With RPBE, we obtain for diffusion of the pair of substitutional Co and a vacancy on Al sites along the Σ3 (111)[1-10] symmetric tilt grain boundary in CsCl-type IrAl (remark: not checked against measurements; the defect probably lies lower away from the boundary) a migration barrier along [1-10] of 0.94 eV and a migration barrier along [11-2] of 0.94 eV.
With RPBE on r2SCAN geometries, we obtain for Be migration by the interstitial mechanism in NbB2 (space group P6/mmm) (remark: not checked against measurements) an activation energy for migration within the (001) plane of 1.55 eV, a migration energy for three-dimensional diffusion of 1.64 eV, a formation energy of the highest transition state for Be migration, referenced to bulk Be of 6.40 eV, a true interstitial energy above the ground-state configuration on a host lattice site of 0.80 eV and a diffusion barrier between interstitial sites, excluding paths that rest on a host atom's site of 0.75 eV.
Calculations on Hf migration by the vacancy mechanism in rutile SnO2 (space group P42/mnm) (path: the lowest for long-range travel along one line, on Sn's site, paired with a vacancy of Sn, charge -4) with r2SCAN (remark: depends on the cell's size; not checked against measurements) yield a diffusion barrier of 3.53 eV, a migration volume (positive if pressure raises the barrier) of 0.6 Å³, a strain derivative of the migration barrier for biaxial strain in the (001) plane (tensile positive) of -39 meV/%, a lower limit over orientations of the slope of hopping barrier versus tensile strain, uniaxial loading along [100] of -89 meV/% and a largest (most positive) strain coefficient of the migration energy among orientations, under uniaxial tension along [100] of 74 meV/%.
Calculations on Os diffusion by exchange with a vacancy in RhAl (space group Pm-3m) (initial configuration Os on Al site plus V(Al), ground-state pair has Os shifted to the Rh site) with RPBE on r2SCAN geometries (remark: not checked against measurements; an upper bound; activation energies built on it missed their lab check) yield a migration energy for three-dimensional diffusion of 2.30 eV and a peak energy of the highest impurity–vacancy exchange step, measured from the most strongly bound impurity–vacancy pair of 2.05 eV.
With HSE06, we obtain for Mn_i migration in cubic Y2O3 (path: the lowest for long-range travel, charge +3) (remark: depends on the cell's size; not checked against measurements) a diffusion barrier of 1.11 eV.
Calculations on Sn migration by the vacancy mechanism in RuSi (space group Pm-3m) (on Si's site, paired with a vacancy of Si) with optB86b-vdW on r2SCAN geometries (remark: not checked against measurements; activation energies built on it missed their lab check) yield a migration energy for three-dimensional diffusion of 2.39 eV and a peak energy of the highest impurity–vacancy exchange step, measured from the most strongly bound impurity–vacancy pair of 2.39 eV.
With r2SCAN, we obtain for Ag_i migration in V2AlC (space group P6_3/mmc) (remark: not checked against measurements) an activation energy for migration within the (001) plane of 0.31 eV, an Em (3D), upper bound of 7.94 eV and a formation energy of the highest transition state for Ag migration, referenced to bulk Ag of 4.28 eV.
Calculations on interstitial vanadium diffusion in IrSi (space group Pnma) (lattice parameters b < a < c) with PBEsol on r2SCAN geometries (remark: not checked against measurements) yield a migration energy for three-dimensional diffusion of 1.63 eV and a formation energy of the highest transition state for V migration, referenced to bulk V of 3.47 eV.
Calculations on Si diffusion by exchange with a vacancy in TaB2 (space group P6/mmm) (replacing tantalum, with a tantalum-site vacancy as its partner) with PBEsol on r2SCAN geometries (remark: not checked against measurements; an upper bound; activation energies built on it missed their lab check) yield an activation energy for migration within the (001) plane of 4.72 eV, an Em (3D), upper bound of 7.28 eV and a peak energy of the highest impurity–vacancy exchange step, measured from the most strongly bound impurity–vacancy pair of 0.92 eV.
With PBEsol, we obtain for diffusion of the pair of substitutional B and a vacancy on Si sites along the (011) twin boundary in C54 TiSi2 (with a the shortest axis and c the longest) (remark: not checked against measurements) a migration barrier along [100] of 1.23 eV, a migration barrier along [01-1] of 0.88 eV, a lowest-direction migration energy relative to bulk of -0.08 eV and a migration barrier in the easiest direction minus the bulk's, plus the segregation energy of -0.65 eV.
Calculations on Mn_i migration in ZrC (space group Fm-3m) with RPBE on r2SCAN geometries (remark: not checked against measurements) yield a migration energy for three-dimensional diffusion of 1.02 eV and a formation energy of the highest transition state for Mn migration, referenced to bulk Mn of 6.58 eV.
Calculations on Ga_i migration in Ta2N (space group P-31m) with optB86b-vdW on r2SCAN geometries (remark: not checked against measurements) yield an activation energy for migration within the (001) plane of 1.55 eV, a migration energy for three-dimensional diffusion of 3.00 eV, a formation energy of the highest transition state for Ga migration, referenced to bulk Ga of 6.91 eV, a true interstitial energy above the ground-state configuration on a host lattice site of 0.25 eV and a diffusion barrier between interstitial sites, excluding paths that rest on a host atom's site of 1.30 eV.
Calculations on diffusion of the pair of substitutional As and a vacancy on Si sites in bulk C11b MoSi2 with RPBE (remark: not checked against measurements) yield a migration barrier Em of 0.83 eV.
Calculations on diffusion of the pair of substitutional Pt and a vacancy on Ni sites along the Σ5 (310)[001] symmetric tilt grain boundary in CsCl-type NiAl with RPBE (remark: not checked against measurements; a path might leave an antisite behind; a lower path may exist) yield a migration barrier along [1-30] of 2.69 eV, a lowest-direction migration energy relative to bulk of -1.09 eV and a migration barrier in the easiest direction minus the bulk's, plus the segregation energy of -1.54 eV.
With RPBE, we obtain for diffusion of the pair of substitutional Cl and a vacancy on Co sites along the coincidence interface of Si-terminated CoSi2(111) with β-Si3N4(0001) (domain-matched at 4:1 surface unit cells, 0° twist, Si3N4 carrying strains of -1.2% and -1.2%) (remark: the same calculation in r2SCAN missed its lab check; an idealized interface; depends on the coverage, as the cell is narrow) a migration barrier along [-101] of 2.58 eV and a migration barrier along [1-21] of 2.58 eV.
With PBEsol, we obtain for the Au–vacancy pair moving on the Ta sublattice in theta-TaN (path: the lowest for long-range travel within one plane) (remark: not checked against measurements) a diffusion barrier of 2.93 eV.
With r2SCAN, we obtain for interstitial H hopping along the (111) twin boundary in MnP-type NiSi (remark: not checked against measurements) a migration barrier along [1-10] of 0.95 eV, a migration energy barrier for the in-plane direction perpendicular to [1-10] of 0.95 eV, a lowest-direction migration energy relative to bulk of 0.68 eV and a migration barrier in the easiest direction minus the bulk's, plus the segregation energy of -0.13 eV.
With RPBE on r2SCAN geometries, we obtain for Sc migration by the vacancy mechanism in NiSi2 (space group Fm-3m) (starting from Sc on Ni's site and a vacancy of Ni, whose lowest pair has Sc moved to Si's site) (remark: not checked against measurements; an upper bound; activation energies built on it missed their lab check) a migration energy for three-dimensional diffusion of 3.14 eV and a peak energy of the highest impurity–vacancy exchange step, measured from the most strongly bound impurity–vacancy pair of 1.39 eV.
With RPBE, we obtain for diffusion of the Co self-interstitial along the coincidence interface of B20 CoSi(001) with Ti(0001) (surface cell ratio 6:15, misorientation 0°, Ti strain ε1 = 3.4%, ε2 = -0.5%) (remark: the same calculation in r2SCAN missed its lab check; an idealized interface; not relaxed in its magnetic state; the interface was relaxed in a higher electronic state) a migration barrier along [100] of 1.53 eV, a migration barrier along [010] of 1.66 eV, a lowest-direction migration energy relative to bulk of 0.31 eV and a migration barrier in the easiest direction minus the bulk's, plus the segregation energy of -4.06 eV.
With optB86b-vdW on r2SCAN geometries, we obtain for Fe diffusion by exchange with a vacancy in Zr (space group P6_3/mmc) (replacing zirconium, with a zirconium-site vacancy as its partner) (remark: not checked against measurements) an activation energy for migration within the (001) plane of 0.69 eV, an Em (3D), upper bound of 0.69 eV, a peak energy of the highest impurity–vacancy exchange step, measured from the most strongly bound impurity–vacancy pair of 0.71 eV and a vacancy–solute binding energy, positive for attraction of 0.06 eV.
Calculations on Ge diffusion by exchange with a vacancy in Mo2C (space group Pbcn) (substituting for Mo, with an Mo vacancy partner, cell setting a < c < b) with optB86b-vdW on r2SCAN geometries (remark: not checked against measurements; activation energies built on it missed their lab check) yield a migration energy along [001] of 3.42 eV, an upper estimate of the hopping barrier for two-dimensional migration within the (010) plane of 3.45 eV, an Em (3D), upper bound of 3.49 eV and a peak energy of the highest impurity–vacancy exchange step, measured from the most strongly bound impurity–vacancy pair of 3.45 eV.
Calculations on Bi diffusion by exchange with a vacancy in AuAl2 (space group Fm-3m) (replacing aluminum, with an aluminum-site vacancy as its partner) with optB86b-vdW on r2SCAN geometries (remark: not checked against measurements; an upper bound; activation energies built on it missed their lab check) yield a migration energy for three-dimensional diffusion of 0.95 eV and a peak energy of the highest impurity–vacancy exchange step, measured from the most strongly bound impurity–vacancy pair of 0.68 eV.
Calculations on Fe diffusion by exchange with a vacancy in Ta2C (space group P-3m1) (replacing tantalum, with a tantalum-site vacancy as its partner) with optB86b-vdW on r2SCAN geometries (remark: not checked against measurements; activation energies built on it missed their lab check) yield an activation energy for migration within the (001) plane of 2.77 eV, an Em (3D), upper bound of 4.27 eV and a peak energy of the highest impurity–vacancy exchange step, measured from the most strongly bound impurity–vacancy pair of 2.60 eV.
With PBEsol, we obtain for diffusion of the pair of substitutional Si and a vacancy on Ti sites along the Σ5 (310)[001] symmetric tilt grain boundary in rock-salt TiN (remark: not checked against measurements) a migration barrier along [001] of 3.09 eV, a migration barrier along [1-30] of 3.15 eV, a lowest-direction migration energy relative to bulk of -0.88 eV and a migration barrier in the easiest direction minus the bulk's, plus the segregation energy of -1.75 eV.